r²SCAN gives MgGa2 in contact with GaN (000-1) an interface energy of 0.89 J m-2.

r²SCAN gives Tb in contact with InAs (110) an interface energy of -3.41 J m-2.